DFT results

crystal  symmetry  theory  bulk modulus B [GPa]
Sc3InAl2N6  P-3m1  PBEsol  219
Zr4PdAg  Cmmm  SevenNet-l3i5 (machine-learned potential)  101
TiCd2  P4/nmm  PBEsol  83
Rb2PoCl6  I4/m  PBEsol  10
Ba2ZnAsSb  P2_1/m  MACE-MPA-0 (machine-learned potential)  28
ordered Ga0.4Al0.6N  R3m  PET-OMat-S+D3(BJ) (machine-learned potential)  190
Fe6Co2NiPd3  C2/m  PET-OMat-S (machine-learned potential)  159
BaSrIn2O6  Fm-3m  MACE-MPA-0 (machine-learned potential)  109
MgHgSi2As3P  P1  PET-OMAD-S+D3(BJ) (machine-learned potential)  72
In4Al3P6Sb  Cm  PBEsol  70
Zr5Zn  P-62m  HSE06  94
Co2Ir2Ni  Cm  PET-OMat-S (machine-learned potential)  202
Ca2Ga4Se3S5  Pm  PBEsol  41
YScGa2O4Se2  I4mm  PBEsol  110
Ge2SnTe3S  Cm  PET-OMAD-S (machine-learned potential)  33
Sc2GeMoO8  I-4  PET-MAD-S 1.6 (machine-learned potential)  170
HfTaTi2N4  Cmmm  PBEsol  309
K2TlInI4  P2/m  MACE-MPA-0 (machine-learned potential)  13
MgHg3SeTe3  Amm2  PBEsol  42
PtCu2Ga  P4/mmm  PBEsol  185
MgZr2Al  P4/mmm  SevenNet-l3i5 (machine-learned potential)  82
Na2CaCl4  C2/m  MACE-MPA-0 (machine-learned potential)  16
ordered AlSb0.25As0.75  Pm-3m  PBEsol  81
CsLaMo2O8  P-3m1  BEEF-vdW  16
PdAl6Ge2  P-62m  PBEsol  89
LaCu2B2C  I4/mmm  PET-MAD-S 1.6 (machine-learned potential)  132
Ga3AlPBi3  Pmm2  HSE06  51
Lu6NbO12  R-3  PBEsol  170
Rb2I2BrCl3  R3m  PET-MAD-S 1.6 (machine-learned potential)  12
CaMgSe2  P4/mmm  PBEsol  57
Te5Se3O18  R3  rVV10  49
RbZnP  P-6m2  PBEsol  40